Relaxed structures from a DFT study of interstitial H near the interface of Al2O3 on cation-terminated In0.5Ga0.5As(001)

They can include metastable forms and reference structures, such as a clean host or a free molecule. Learned potentials proposed many of the starting structures, and made any amorphous part.

A periodic cell (Al58As48Ga28H3In28O98, charge -1), relaxed in r2SCAN:
263
Lattice="11.849 0 0 0 11.7451 0 0.4268 0.5867 31.418" pbc="T T T"
In 6.549 5.635 0.032
In 0.47 0.126 0.074
Ga 9.111 3.144 0.104
O 7.882 10.607 0.132
Ga 2.677 3.326 0.244
In 11.447 6.617 0.28
In 6.144 0.084 0.455
Ga 8.986 9.291 0.85
Ga 2.921 9.197 0.875
As 4.394 4.765 1.505
As 7.658 1.835 1.653
As 10.268 4.728 1.659
As 7.543 7.49 1.741
As 1.69 1.691 1.824
As 1.56 7.49 1.83
As 10.555 10.802 1.88
As 4.437 10.661 2.01
In 0.062 3.243 3.123
In 5.933 3.297 3.072
Ga 9.032 0.393 3.219
Ga 3.121 6.106 3.182
Ga 8.894 6.101 3.238
In 6.014 8.988 3.282
In 0.092 9.142 3.312
Ga 3.017 0.378 3.394
As 1.707 4.663 4.617
As 7.649 10.571 4.607
As 4.472 1.83 4.704
As 10.319 1.866 4.703
As 7.529 4.661 4.679
As 4.345 7.618 4.719
As 10.303 7.603 4.656
As 1.694 10.578 4.781
In 6.048 0.276 6.114
Ga 3.053 3.25 6.147
In 0.108 6.159 6.088
Ga 8.968 9.108 6.117
In 11.899 0.343 6.159
Ga 8.933 3.263 6.169
In 5.988 6.167 6.166
Ga 3.036 9.11 6.214
As 1.682 1.795 7.607
As 7.595 1.767 7.612
As 4.392 4.703 7.626
As 10.339 4.729 7.578
As 1.647 7.632 7.612
As 7.592 7.671 7.593
As 4.428 10.591 7.604
As 10.311 10.578 7.592
Ga 8.983 6.203 9.038
Ga 3.046 0.31 9.058
Ga 8.962 0.305 9.07
In 6.005 3.241 9.095
In 11.918 3.26 9.075
Ga 3.019 6.171 9.065
In 5.991 9.117 9.094
In 11.894 9.11 9.078
As 4.401 1.766 10.537
As 10.322 1.783 10.521
As 1.652 4.741 10.542
As 7.632 4.745 10.502
As 4.383 7.617 10.514
As 1.654 10.595 10.5
As 7.592 10.594 10.534
As 10.321 7.63 10.558
Ga 2.98 9.075 11.937
In 6.036 0.344 12.026
In 11.921 0.318 11.996
Ga 3.027 3.256 11.969
Ga 8.988 3.289 11.985
In 6.024 6.187 11.987
Ga 8.931 9.105 11.993
In 11.927 6.187 12.075
As 4.369 10.539 13.328
As 1.641 1.839 13.433
As 4.443 4.68 13.412
As 10.281 10.594 13.409
As 7.617 1.879 13.461
As 10.345 4.692 13.532
As 1.655 7.696 13.528
As 7.571 7.658 13.488
Ga 3.049 0.298 14.733
Ga 8.973 0.355 14.862
Ga 3.075 6.128 14.859
In 5.945 9.185 14.894
In 5.957 3.243 15
Ga 8.977 6.203 14.97
In 11.747 9.097 14.97
In 11.963 3.261 15.074
As 1.598 10.711 16.195
As 4.497 1.491 16.307
As 7.41 10.853 16.281
As 1.867 4.692 16.421
As 4.471 7.571 16.354
As 10.378 1.631 16.469
As 7.664 4.598 16.473
As 10.29 7.598 16.527
Ga 2.799 8.977 17.4
Ga 8.688 9.177 17.412
Ga 3.093 2.916 17.617
In 6.402 6.454 17.767
In 0.436 0.526 17.995
Ga 8.881 2.86 17.983
In 12.093 5.954 18.103
O 1.45 7.933 18.158
In 6.073 0.432 18.263
O 7.342 8.192 18.347
O 1.646 2.147 18.611
O 7.878 1.51 18.911
O 4.362 3.307 18.962
H 9.638 3.745 19.011
O 2.785 9.973 19.096
O 8.763 10.13 19.129
O 3.506 6.038 19.521
O 4.328 0.679 19.596
Al 1.338 8.92 19.586
Al 7.216 9.291 19.737
O 5.717 10.223 19.688
Al 4.667 4.815 19.784
O 6.171 5.794 19.788
O 11.702 11.683 19.921
O 0.931 4.637 19.988
O 11.481 9.228 19.963
Al 1.24 2.95 20.132
H 11.302 6.702 20.066
Al 10.201 10.611 20.114
Al 4.034 10.757 20.12
Al 4.423 2.209 20.581
Al 8.07 1.461 20.726
O 11.527 2.465 20.826
O 6.322 2.171 20.899
O 11.802 6.95 20.891
Al 3.192 6.824 20.985
O 2.251 8.276 20.977
O 9.642 0.495 21.094
O 2.695 2.866 21.156
O 7.249 8.208 21.189
Al 6.27 6.696 21.346
O 4.837 4.016 21.384
O 8.617 3.083 21.495
Al 0.622 5.42 21.47
O 9.587 9.646 21.519
Al 11.481 0.797 21.59
Al 11.004 8.462 21.56
O 3.212 10.602 21.794
Al 10.346 3.256 21.941
Al 6.765 3.673 21.904
O 7.416 11.898 21.902
O 4.637 6.958 21.992
O 2.299 5.707 22.117
O 4.377 1.143 22.182
O 10.985 4.882 22.299
O 1.288 0.894 22.389
O 6.992 5.43 22.368
Al 3.183 4.045 22.459
Al 8.455 8.585 22.544
Al 2.211 9.243 22.482
Al 6.058 1.058 22.595
O 9.872 7.45 22.569
O 0.401 9.088 22.654
Al 9.045 11.444 22.781
Al 2.922 12.095 22.828
O 10.922 11.444 23.041
O 11.06 2.327 23.273
O 6.585 2.675 23.351
Al 10.3 6.036 23.513
O 1.617 3.765 23.575
O 4.232 4.723 23.718
O 2.942 8.115 23.658
O 8.545 9.975 23.728
Al 1.066 2.059 23.774
Al 3.818 6.531 23.765
O 8.893 1.138 23.937
O 7.579 7.692 23.874
Al 11.904 10.311 23.909
Al 7.304 5.977 24.056
O 1.892 10.382 24.121
O 2.839 1.341 24.34
O 8.979 5.189 24.274
O 11.794 6.369 24.438
O 6.229 12.184 24.37
Al 7.393 1.753 24.588
Al 1.211 5.097 24.741
O 5.271 6.77 24.762
Al 10.352 1.663 24.892
Al 8.184 8.939 25.135
Al 2.464 8.991 25.119
O 12.133 1.409 25.225
Al 5.071 4.703 25.277
O 6.834 4.79 25.28
O 2.666 5.911 25.258
O 11.06 9.584 25.271
O 6.362 9.537 25.422
O 9.503 7.579 25.566
Al 8.563 4.131 25.724
Al 11.439 7.788 25.71
O 10.266 3.343 25.788
Al 3.723 1.494 25.875
Al 5.418 8.135 25.898
Al 6.1 11.227 25.854
O 4.65 3.058 25.988
O 7.862 2.504 26.061
O 1.285 8.318 26.215
O 9.776 0.494 26.283
O 1.056 4.288 26.316
O 3.766 8.747 26.257
O 4.597 11.827 26.527
O 8.607 9.698 26.726
Al 10.301 10.509 26.725
Al 0.771 1.047 26.847
O 4.553 5.377 26.948
Al 2.644 5.101 27.028
O 2.423 1.502 27.119
Al 11.436 3.659 27.098
O 11.172 6.573 27.051
Al 9.406 6.65 27.061
O 6.587 7.465 27.099
O 12.129 11.176 27.089
O 6.967 12.045 27.213
O 8.764 5.034 27.267
Al 8.481 1.27 27.369
Al 2.628 8.092 27.622
Al 4.881 3.671 27.755
O 11.573 2.063 27.875
O 1.939 6.449 27.988
Al 7.642 8.826 28.057
O 3.122 3.811 28.224
Al 5.617 6.337 28.161
O 10.84 9.452 28.228
Al 5.435 12.112 28.354
O 4.937 2.097 28.483
O 8.817 2.658 28.541
O 6.296 4.616 28.495
Al 12.129 6.204 28.455
O 8.885 7.457 28.475
O 4.178 7.558 28.458
O 6.076 9.709 28.465
Al 12.23 10.414 28.643
Al 8.04 4.218 28.731
O 11.763 4.494 28.69
O 1.976 9.518 28.71
Al 3.101 1.956 28.759
O 9.252 12.04 28.823
O 3.728 11.899 29.136
Al 10.575 1.404 29.234
Al 10.007 8.471 29.472
Al 5.211 8.571 29.46
O 8.451 9.493 29.54
O 11.449 7.182 29.685
O 11.758 11.77 29.736
O 6.218 7.126 29.762
Al 3.042 10.478 29.773
Al 8.081 11.154 29.791
O 6.531 12.032 29.832
O 1.735 2.128 29.914
Al 0.655 3.535 30.021
O 8.353 4.757 30.437
O 10.907 2.678 30.57
O 4.198 9.397 30.607
H 4.139 3.255 30.693
O 1.504 4.659 31.059
O 10.477 8.82 31.188
O 2.15 10.796 31.252

A periodic cell (Al58As48Ga28H3In28O98, net moment 1 μB), relaxed in r2SCAN:
263
Lattice="11.849 0 0 0 11.7451 0 0.4268 0.5867 31.418" pbc="T T T"
In 6.556 5.629 0.016
In 0.472 0.108 0.074
Ga 9.115 3.143 0.11
O 7.907 10.608 0.141
Ga 2.692 3.328 0.265
In 11.428 6.625 0.286
In 6.153 0.068 0.469
Ga 2.922 9.168 0.865
Ga 8.993 9.285 0.879
As 4.395 4.774 1.509
As 7.664 1.827 1.658
As 10.272 4.721 1.667
As 1.696 1.673 1.824
As 1.554 7.474 1.833
As 7.542 7.484 1.75
As 10.569 10.791 1.896
As 4.436 10.634 2.004
In 0.069 3.226 3.124
In 5.932 3.291 3.063
Ga 9.031 0.377 3.226
Ga 3.107 6.083 3.192
Ga 8.895 6.09 3.244
In 6.016 8.975 3.292
In 0.101 9.124 3.325
Ga 3.023 0.358 3.394
As 1.706 4.637 4.638
As 7.654 10.551 4.624
As 4.482 1.811 4.706
As 10.324 1.847 4.706
As 7.535 4.639 4.682
As 4.347 7.595 4.721
As 10.312 7.581 4.673
As 1.708 10.556 4.79
In 6.053 0.256 6.124
In 0.111 6.131 6.108
Ga 8.972 9.082 6.127
In 11.904 0.317 6.156
Ga 3.057 3.218 6.153
Ga 8.937 3.237 6.172
In 5.991 6.143 6.163
Ga 3.047 9.082 6.22
As 7.608 1.737 7.629
As 1.688 1.758 7.618
As 4.403 4.673 7.632
As 10.344 4.69 7.598
As 1.666 7.602 7.63
As 7.599 7.634 7.606
As 4.44 10.559 7.62
As 10.323 10.55 7.604
Ga 8.99 6.164 9.046
Ga 3.05 0.272 9.064
Ga 8.976 0.271 9.082
In 6.005 3.204 9.096
In 11.922 3.212 9.086
Ga 3.041 6.138 9.074
In 6.005 9.084 9.101
In 11.901 9.072 9.08
As 4.401 1.729 10.548
As 1.663 4.705 10.543
As 7.64 4.696 10.517
As 4.413 7.574 10.549
As 7.617 10.549 10.549
As 1.66 10.551 10.52
As 10.344 1.73 10.566
As 10.335 7.585 10.566
Ga 2.99 9.033 11.941
In 6.05 0.305 12.007
In 11.937 0.251 12.042
Ga 3.027 3.225 11.962
Ga 8.989 3.243 11.998
In 6.074 6.153 12.016
Ga 8.958 9.057 12.001
In 11.941 6.138 12.069
As 4.385 10.497 13.321
As 4.467 4.635 13.416
As 1.648 1.82 13.466
As 7.632 1.815 13.475
As 7.645 7.601 13.54
As 1.65 7.655 13.54
As 10.316 10.495 13.472
As 10.341 4.666 13.552
Ga 3.044 11.981 14.712
Ga 3.135 6.141 14.811
Ga 8.987 0.289 14.867
In 5.975 9.133 14.854
In 5.973 3.183 14.996
In 11.824 3.124 15.073
Ga 9.022 6.138 15.068
In 11.743 8.97 15.065
As 1.563 10.705 16.191
As 4.534 1.385 16.296
As 1.94 4.503 16.252
As 7.435 10.77 16.274
As 4.495 7.555 16.363
As 7.664 4.522 16.503
As 10.339 1.522 16.561
As 10.387 7.436 16.723
Ga 2.915 9.111 17.346
Ga 8.728 9.106 17.413
Ga 3.118 2.762 17.61
In 6.439 6.424 17.739
Ga 8.852 2.827 17.996
In 0.422 0.421 18.113
O 1.624 7.939 18.161
In 6.105 0.371 18.253
In 1.477 5.897 18.283
O 7.361 8.161 18.35
O 1.626 2.115 18.615
O 7.835 1.484 18.942
O 4.309 3.349 18.946
H 11.156 8.573 18.876
H 9.599 3.681 19.057
O 2.793 10.056 19.077
O 8.711 10.171 19.119
O 11.492 9.327 19.398
O 3.301 6.014 19.544
O 4.356 0.725 19.612
Al 1.429 8.934 19.579
Al 7.198 9.286 19.705
O 5.705 10.234 19.663
O 0.757 4.647 19.817
Al 4.591 4.845 19.783
O 6.023 5.891 19.774
Al 1.172 2.953 20.098
Al 10.12 10.681 20.122
Al 4.044 10.81 20.13
O 11.722 11.587 20.125
Al 4.396 2.269 20.585
O 11.935 7.133 20.628
Al 8.007 1.496 20.746
O 11.481 2.461 20.807
O 6.291 2.263 20.914
O 2.369 8.378 20.963
O 9.569 0.477 21.117
O 2.612 2.932 21.117
Al 3.126 6.839 21.073
O 7.243 8.224 21.171
Al 0.471 5.583 21.267
Al 6.233 6.732 21.35
O 9.728 9.459 21.347
O 4.744 4.069 21.376
O 8.595 3.103 21.518
Al 11.055 8.303 21.562
Al 11.452 0.821 21.677
O 3.25 10.67 21.812
Al 10.33 3.29 21.931
Al 6.766 3.714 21.933
O 7.349 11.974 21.945
O 2.15 5.679 22.02
O 4.596 6.939 21.995
O 4.329 1.258 22.192
O 10.966 4.933 22.216
O 1.271 0.92 22.431
O 6.962 5.466 22.358
Al 3.098 4.089 22.453
Al 8.516 8.564 22.476
O 0.413 9.207 22.481
Al 2.238 9.313 22.487
Al 6 1.133 22.642
O 9.926 7.405 22.593
Al 2.916 12.148 22.835
Al 8.969 11.57 22.854
O 10.848 11.483 23.09
O 11.043 2.341 23.253
O 6.531 2.738 23.387
Al 10.301 5.999 23.547
O 1.636 3.762 23.623
O 2.911 8.113 23.635
O 8.576 9.984 23.615
O 4.191 4.756 23.721
Al 1.077 2.077 23.817
O 7.633 7.713 23.82
Al 3.839 6.565 23.855
Al 11.868 10.311 23.858
O 8.837 1.234 23.973
Al 7.25 6.025 24.069
O 1.853 10.36 24.101
O 8.946 5.178 24.254
O 6.185 0.489 24.394
O 2.831 1.31 24.378
O 11.794 6.358 24.445
Al 7.326 1.819 24.646
O 5.345 6.845 24.714
Al 1.226 5.116 24.751
Al 10.34 1.698 24.912
Al 2.439 8.988 25.113
Al 8.211 8.956 25.078
O 12.118 1.45 25.243
O 11.057 9.564 25.224
Al 5.071 4.589 25.256
O 6.816 4.789 25.261
O 2.665 5.966 25.264
O 6.391 9.559 25.374
O 9.51 7.567 25.551
Al 8.558 4.153 25.727
Al 11.434 7.78 25.719
O 10.27 3.376 25.784
Al 3.72 1.442 25.91
Al 5.438 8.177 25.9
Al 6.103 11.229 25.862
O 4.677 2.987 25.98
O 7.849 2.542 26.107
O 1.275 8.318 26.216
O 3.765 8.753 26.219
O 9.77 0.503 26.263
O 1.078 4.302 26.323
O 4.59 11.776 26.548
O 8.62 9.709 26.675
Al 10.311 10.515 26.707
Al 0.766 1.05 26.859
O 4.568 5.341 26.894
Al 2.659 5.103 27.049
O 2.422 1.485 27.141
Al 11.45 3.673 27.104
O 11.173 6.563 27.055
Al 9.407 6.656 27.062
O 6.611 7.47 27.067
O 12.122 11.172 27.059
O 6.972 12.056 27.201
O 8.756 5.047 27.265
Al 8.489 1.271 27.38
Al 2.631 8.092 27.61
Al 4.899 3.647 27.758
O 11.567 2.071 27.867
O 1.943 6.452 27.992
Al 7.65 8.843 28.028
Al 5.642 6.326 28.123
O 3.148 3.804 28.22
O 10.839 9.452 28.205
O 4.198 7.544 28.398
O 6.056 9.708 28.408
Al 5.443 12.077 28.373
O 4.947 2.071 28.476
O 8.854 2.656 28.544
O 6.308 4.603 28.471
Al 12.132 6.208 28.467
O 8.886 7.477 28.46
Al 12.231 10.415 28.625
Al 8.057 4.209 28.73
O 11.779 4.495 28.697
O 1.981 9.52 28.684
Al 3.113 1.944 28.782
O 9.265 12.039 28.812
Al 10.575 1.422 29.235
O 3.736 11.89 29.155
Al 5.215 8.559 29.426
Al 10.004 8.483 29.467
O 8.443 9.509 29.51
O 6.224 7.12 29.726
O 11.448 7.196 29.683
O 11.768 11.773 29.714
Al 3.04 10.464 29.771
Al 8.111 11.165 29.808
O 6.547 12.012 29.836
O 1.734 2.123 29.912
Al 0.664 3.534 30.04
O 8.377 4.748 30.42
O 10.918 2.675 30.577
O 4.195 9.367 30.581
H 4.133 3.237 30.7
O 1.52 4.657 31.066
O 10.463 8.829 31.18
O 2.144 10.768 31.246

A periodic cell (Al58As48Ga28H3In28O98, net moment 1 μB), relaxed in r2SCAN:
263
Lattice="11.849 0 0 0 11.7451 0 0.4268 0.5867 31.418" pbc="T T T"
In 6.546 5.643 0.028
In 0.481 0.118 0.069
Ga 9.114 3.146 0.11
O 7.899 10.606 0.138
Ga 2.689 3.317 0.251
In 11.442 6.622 0.277
In 6.15 0.07 0.467
Ga 2.929 9.175 0.864
Ga 8.994 9.287 0.863
As 4.408 4.748 1.512
As 7.67 1.819 1.659
As 10.28 4.72 1.663
As 7.555 7.476 1.75
As 1.703 1.672 1.827
As 1.569 7.471 1.826
As 10.574 10.786 1.889
As 4.443 10.633 2.011
In 0.071 3.22 3.123
In 5.944 3.274 3.079
Ga 9.043 0.371 3.225
Ga 3.127 6.083 3.186
Ga 8.904 6.078 3.246
In 6.019 8.965 3.29
In 0.105 9.117 3.319
Ga 3.025 0.35 3.398
As 1.718 4.633 4.625
As 7.662 10.542 4.616
As 4.485 1.798 4.712
As 10.333 1.839 4.713
As 7.543 4.631 4.691
As 4.356 7.587 4.729
As 10.319 7.572 4.669
As 1.708 10.546 4.793
In 6.057 0.24 6.123
In 0.119 6.119 6.102
Ga 8.978 9.072 6.124
In 11.908 0.305 6.167
Ga 3.061 3.213 6.152
Ga 8.943 3.226 6.18
In 5.996 6.132 6.174
Ga 3.047 9.073 6.226
As 7.61 1.721 7.63
As 1.694 1.753 7.62
As 4.404 4.661 7.638
As 10.352 4.682 7.6
As 1.667 7.585 7.631
As 7.605 7.628 7.608
As 4.444 10.549 7.623
As 10.324 10.535 7.606
Ga 3.056 0.265 9.069
Ga 8.973 0.251 9.086
In 6.012 3.194 9.101
In 11.924 3.2 9.094
Ga 3.037 6.12 9.085
Ga 8.993 6.155 9.05
In 6.003 9.068 9.109
In 11.902 9.055 9.083
As 7.643 4.69 10.518
As 4.409 7.559 10.548
As 1.663 10.537 10.507
As 4.414 1.718 10.554
As 10.338 1.712 10.554
As 1.661 4.687 10.559
As 10.336 7.572 10.578
As 7.611 10.531 10.562
Ga 2.989 9.024 11.941
In 11.927 0.226 12.022
In 6.05 0.289 12.034
Ga 3.031 3.2 11.978
Ga 8.992 3.227 11.995
In 6.058 6.132 12.021
Ga 8.95 9.036 12.018
In 11.934 6.122 12.092
As 4.381 10.478 13.333
As 1.651 1.762 13.441
As 4.45 4.627 13.427
As 7.636 1.813 13.484
As 1.657 7.643 13.543
As 10.299 10.496 13.47
As 10.36 4.612 13.558
As 7.624 7.582 13.551
Ga 3.051 11.966 14.736
Ga 8.993 0.293 14.89
Ga 3.099 6.102 14.854
In 5.957 9.123 14.891
In 5.952 3.167 15.001
Ga 8.986 6.064 15.029
In 11.763 8.994 15.039
In 11.931 3.124 15.081
As 1.591 10.659 16.22
As 4.487 1.42 16.317
As 1.897 4.565 16.341
As 7.385 10.823 16.277
As 4.474 7.535 16.369
As 10.392 1.519 16.547
As 7.637 4.522 16.507
As 10.298 7.481 16.648
Ga 2.819 8.963 17.425
Ga 8.654 9.171 17.424
Ga 3.091 2.835 17.629
In 6.403 6.421 17.77
Ga 8.884 2.818 17.988
In 0.439 5.942 17.98
In 0.475 0.397 18.11
O 1.535 7.787 18.161
In 6.051 0.41 18.289
O 7.32 8.174 18.35
O 1.604 2.127 18.609
H 11.051 8.659 18.8
O 7.852 1.503 18.93
O 4.348 3.302 18.954
H 9.645 3.716 19.004
O 2.706 9.925 19.106
O 8.666 10.183 19.138
O 11.448 9.379 19.321
O 3.476 6.036 19.523
O 4.278 0.682 19.617
Al 1.319 8.693 19.631
Al 7.152 9.29 19.717
O 5.65 10.209 19.669
O 0.744 4.705 19.774
Al 4.642 4.815 19.774
O 6.148 5.795 19.795
Al 1.162 3.019 20.07
Al 3.966 10.748 20.106
Al 10.113 10.689 20.1
O 11.701 11.626 20.076
Al 4.37 2.238 20.581
O 11.954 7.241 20.599
Al 8.019 1.5 20.74
O 11.486 2.487 20.797
O 6.287 2.214 20.904
Al 3.213 6.81 21.011
O 2.387 8.32 20.997
O 9.577 0.486 21.108
O 2.608 2.96 21.096
Al 0.524 5.646 21.213
O 7.248 8.219 21.171
Al 6.262 6.706 21.348
O 4.783 4.04 21.383
O 9.727 9.482 21.35
O 8.6 3.114 21.494
Al 11.456 0.841 21.642
Al 11.036 8.337 21.61
O 3.223 10.659 21.807
Al 10.34 3.329 21.909
Al 6.733 3.71 21.906
O 7.366 11.963 21.943
O 2.182 5.696 21.989
O 4.64 6.95 22.019
O 4.32 1.245 22.194
O 10.998 4.986 22.167
O 1.266 0.935 22.42
Al 3.109 4.105 22.436
O 6.985 5.453 22.371
Al 8.501 8.576 22.48
O 0.421 9.219 22.496
Al 2.251 9.289 22.48
Al 6.002 1.124 22.619
O 9.917 7.415 22.6
Al 8.982 11.574 22.845
Al 2.903 12.136 22.837
O 10.861 11.504 23.074
O 11.041 2.393 23.253
O 6.536 2.733 23.365
Al 10.328 5.999 23.53
O 1.647 3.782 23.613
O 8.583 9.99 23.619
O 4.198 4.773 23.707
O 2.932 8.131 23.659
Al 1.074 2.102 23.797
Al 3.86 6.584 23.82
O 7.629 7.718 23.828
Al 11.889 10.347 23.861
O 8.849 1.238 23.967
Al 7.289 6.017 24.061
O 1.868 10.382 24.105
O 8.979 5.185 24.258
O 6.195 0.492 24.388
O 2.827 1.325 24.372
O 11.809 6.377 24.439
Al 7.333 1.827 24.625
Al 1.243 5.13 24.744
O 5.337 6.83 24.745
Al 10.343 1.72 24.901
Al 2.454 9.013 25.122
Al 8.215 8.967 25.082
O 12.12 1.464 25.228
O 11.069 9.587 25.219
Al 5.074 4.653 25.252
O 6.832 4.801 25.262
O 2.682 5.969 25.269
O 6.394 9.567 25.384
O 9.516 7.59 25.555
Al 8.564 4.16 25.733
Al 11.443 7.799 25.713
O 10.271 3.385 25.796
Al 3.726 1.476 25.894
Al 5.442 8.181 25.904
Al 6.107 11.245 25.859
O 4.672 3.032 25.974
O 7.852 2.547 26.094
O 1.284 8.337 26.22
O 3.775 8.773 26.237
O 9.779 0.521 26.266
O 1.079 4.319 26.319
O 4.599 11.81 26.545
O 8.627 9.726 26.678
Al 10.318 10.532 26.698
Al 0.774 1.07 26.842
O 4.575 5.368 26.913
Al 2.665 5.121 27.039
O 11.179 6.578 27.048
O 2.427 1.507 27.132
Al 11.456 3.687 27.102
Al 9.414 6.67 27.058
O 6.614 7.486 27.084
O 12.132 11.192 27.055
O 6.978 12.066 27.208
O 8.758 5.063 27.27
Al 8.491 1.291 27.375
Al 2.641 8.107 27.613
Al 4.9 3.672 27.749
O 11.58 2.085 27.868
O 1.953 6.467 27.992
Al 7.662 8.858 28.028
Al 5.642 6.343 28.135
O 3.146 3.822 28.219
O 10.851 9.467 28.201
O 4.203 7.563 28.418
O 6.077 9.723 28.427
Al 5.446 12.108 28.364
O 4.95 2.097 28.473
O 8.84 2.678 28.545
O 6.307 4.623 28.485
Al 12.141 6.222 28.456
O 8.897 7.488 28.462
Al 0.395 10.43 28.616
Al 8.051 4.231 28.736
O 11.781 4.511 28.697
O 1.991 9.537 28.688
Al 3.115 1.966 28.771
O 9.268 12.061 28.817
Al 10.588 1.427 29.231
O 3.741 11.912 29.153
Al 5.227 8.578 29.435
Al 10.019 8.496 29.46
O 8.462 9.524 29.51
O 6.228 7.131 29.746
O 11.462 7.207 29.677
O 11.778 11.783 29.714
Al 3.051 10.484 29.77
Al 8.108 11.178 29.798
O 6.547 12.034 29.836
O 1.742 2.14 29.916
Al 0.665 3.547 30.033
O 8.356 4.763 30.443
O 10.917 2.688 30.573
O 4.208 9.391 30.587
H 4.144 3.244 30.692
O 1.52 4.663 31.073
O 10.473 8.828 31.18
O 2.155 10.781 31.249
